{"compound": "am-InGaZnO₄", "system": "O atom (bonded to 2 In and 2 Zn; 3.47 Å from the defect) at an O vacancy holding one H (charge -1; as H on metal; the missing O was bonded to 1 In and 3 Zn; nearest metals In at 1.4 Å, Zn at 2.2 Å, Zn at 2.4 Å, Zn at 3.0 Å and In at 3.2 Å)", "method": "HSE06 on r2SCAN geometries", "remark": "such values missed their lab check; a learned potential made the glass; metals trap two of the electrons, and in HSE06 such forms are almost never as stable as charge +1; includes a lasting rearrangement of the glass", "quadrupole coupling C_Q of ¹⁷O [MHz]": 3.80}
{"compound": "amorphous ternary oxide containing gallium and zinc in a mole ratio of 1 to 1", "system": "O atom (bonded to 3 Ga; 2.50 Å from the defect) at interstitial H (charge -1; as H on metal; nearest metals Zn at 1.6 Å, Zn at 1.9 Å, Ga at 2.2 Å, Ga at 3.0 Å and Ga at 3.1 Å)", "method": "DFT (r2SCAN)", "remark": "such values missed their lab check; a learned potential made the glass; usually not the lowest form at this charge", "quadrupole coupling C_Q of ¹⁷O [MHz]": 6.51, "field-gradient asymmetry η": 0.39}
{"compound": "non-crystalline In–Ga–Zn oxide with [In]:[Ga]:[Zn] = 1:3:2", "system": "O atom (bonded to 2 Ga and 1 Zn at 1.82 to 1.97 Å) (the lower in coupling of 2 such), non-defective cell, melt-quench realization 5", "method": "HSE06 on r2SCAN geometries", "remark": "such values missed their lab check; a learned potential made the glass", "quadrupole coupling C_Q of ¹⁷O [MHz]": 4.27}
{"compound": "amorphous ternary oxide containing indium and zinc in a mole ratio of 1 to 2", "system": "O atom (bonded to 2 In and 2 Zn; 3.15 Å from the defect) at an O vacancy (charge 0; the missing O was bonded to 1 In and 3 Zn; nearest metals In at 1.3 Å, Zn at 1.7 Å, Zn at 2.4 Å, Zn at 2.6 Å and Zn at 3.5 Å)", "method": "LAK on r2SCAN geometries", "remark": "such values missed their lab check; a learned potential made the glass", "quadrupole coupling C_Q of ¹⁷O [MHz]": 1.64}
{"compound": "non-crystalline In–Ga–Zn oxide with [In]:[Ga]:[Zn] = 4:1:1", "system": "O atom (bonded to 3 In and 1 Zn at 2.06 to 2.38 Å), non-defective cell, melt-quench realization 3", "method": "HSE06 on r2SCAN geometries", "remark": "such values missed their lab check; a learned potential made the glass; the sign means little, as η is near 1", "quadrupole coupling C_Q of ¹⁷O [MHz]": 3.58}
{"compound": "non-crystalline In–Ga–Zn oxide with [In]:[Ga]:[Zn] = 2:1:1", "system": "O atom (bonded to 1 In, 1 Ga and 1 Zn; to 1 In, 2 Ga and 1 Zn without the defect; 1.59 Å from the defect) at interstitial H (charge +1; as a hydroxyl; nearest metals Ga at 2.5 Å, Zn at 2.6 Å, In at 2.7 Å, Zn at 2.8 Å and In at 3.0 Å)", "method": "HSE06 on r2SCAN geometries", "remark": "such values missed their lab check; a learned potential made the glass; includes a lasting rearrangement of the glass", "quadrupole coupling C_Q of ¹⁷O [MHz]": -3.25}
{"compound": "amorphous ternary oxide containing indium and gallium in a mole ratio of 1 to 5", "system": "O atom (bonded to 1 In and 2 Ga at 1.85 to 2.11 Å) (the higher in coupling of 2 such), non-defective cell, melt-quench realization 2", "method": "LAK on r2SCAN geometries", "remark": "such values missed their lab check; a learned potential made the glass", "quadrupole coupling C_Q of ¹⁷O [MHz]": 4.82}
{"compound": "non-crystalline In–Ga–Zn oxide with [In]:[Ga]:[Zn] = 4:2:3", "system": "O atom (bonded to 2 In and 1 Ga; 2.53 Å from the defect) at an O vacancy holding one H (charge -1; as H on metal; the missing O was bonded to 1 In, 1 Ga and 1 Zn; nearest metals Zn at 1.8 Å, In at 1.8 Å, In at 2.8 Å, In at 2.9 Å and Ga at 3.1 Å)", "method": "HSE06 on r2SCAN geometries", "remark": "such values missed their lab check; a learned potential made the glass; metals trap two of the electrons, and in HSE06 such forms are almost never as stable as charge +1", "quadrupole coupling C_Q of ¹⁷O [MHz]": 4.98}
{"compound": "amorphous ternary oxide containing indium and zinc in a mole ratio of 5 to 1", "system": "O atom (bonded to 4 In; to 3 In without the defect; 2.99 Å from the defect) at interstitial H (charge -1; as a hydroxyl; nearest metals In at 2.4 Å, In at 2.6 Å, In at 2.6 Å, In at 2.9 Å and In at 3.0 Å)", "method": "HSE06 on r2SCAN geometries", "remark": "such values missed their lab check; a learned potential made the glass; it may ionize in a larger cell; metals trap two of the electrons, and in HSE06 such forms are almost never as stable as charge +1; includes a lasting rearrangement of the glass", "quadrupole coupling C_Q of ¹⁷O [MHz]": 3.05}
{"compound": "non-crystalline In–Ga–Zn oxide with [In]:[Ga]:[Zn] = 10:1:1", "system": "O atom (bonded to 4 In; 2.49 Å from the defect) at an O vacancy (charge +2; the missing O was bonded to 3 In; nearest metals In at 2.1 Å, In at 2.3 Å, In at 2.5 Å, In at 2.9 Å and In at 3.4 Å)", "method": "HSE06 on r2SCAN geometries", "remark": "such values missed their lab check; a learned potential made the glass; the sign means little, as η is near 1", "quadrupole coupling C_Q of ¹⁷O [MHz]": -1.29}
{"compound": "amorphous In-Ga-Zn oxide (In:Ga:Zn = 1:1:2)", "system": "O atom (bonded to 1 Ga and 3 Zn at 1.89 to 2.07 Å), defect-free, quenched sample 5", "method": "DFT (r2SCAN)", "remark": "such values missed their lab check; a learned potential made the glass", "quadrupole coupling C_Q of ¹⁷O [MHz]": -2.88, "field-gradient asymmetry η": 0.50}
{"compound": "amorphous In-Ga-Zn oxide (In:Ga:Zn = 2:2:1)", "system": "O atom (neighbours Ga at 1.84 Å (which has 4 O), Ga at 1.87 Å (4 O), Ga at 1.88 Å (4 O); 2.75 Å from the defect) at interstitial H (charge -1; as H on metal; nearest metals Ga at 1.8 Å, Zn at 1.9 Å, In at 2.0 Å, Ga at 3.3 Å and Zn at 3.7 Å)", "method": "DFT (r2SCAN)", "remark": "such values missed their lab check; a learned potential made the glass; usually not the lowest form at this charge", "quadrupole coupling C_Q of ¹⁷O [MHz]": 5.32, "field-gradient asymmetry η": 0.09}
{"compound": "am-In₂O₃", "system": "O atom (of a hydroxyl; neighbours In at 2.10 Å (which has 4 O), In at 2.13 Å (5 O); H at 0.983 Å; 0.98 Å from the defect) at interstitial H (charge +1; as a hydroxyl; nearest metals In at 2.7 Å, In at 2.8 Å, In at 3.1 Å, In at 3.2 Å and In at 3.2 Å)", "method": "DFT (r2SCAN)", "remark": "such values missed their lab check; a learned potential made the glass; includes a lasting rearrangement of the glass; the sign means little, as η is near 1", "quadrupole coupling C_Q of ¹⁷O [MHz]": 6.54, "field-gradient asymmetry η": 0.88}
{"compound": "non-crystalline In–Ga–Zn oxide with [In]:[Ga]:[Zn] = 2:1:2", "system": "O atom (bonded to 3 In and 1 Zn; 3.96 Å from the defect) at an O vacancy (charge +2; the missing O was bonded to 1 Ga and 3 Zn; nearest metals Ga at 2.1 Å, Zn at 2.2 Å, Zn at 2.3 Å, Zn at 2.7 Å and Zn at 3.2 Å)", "method": "HSE06 on r2SCAN geometries", "remark": "such values missed their lab check; a learned potential made the glass; includes a lasting rearrangement of the glass; the sign means little, as η is near 1", "quadrupole coupling C_Q of ¹⁷O [MHz]": -2.06}
{"compound": "amorphous ternary oxide containing indium and zinc in a mole ratio of 1 to 3", "system": "O atom (bonded to 1 In and 3 Zn at 1.92 to 2.09 Å), non-defective cell, melt-quench realization 3", "method": "LAK on r2SCAN geometries", "remark": "such values missed their lab check; a learned potential made the glass; the sign means little, as η is near 1", "quadrupole coupling C_Q of ¹⁷O [MHz]": 2.04}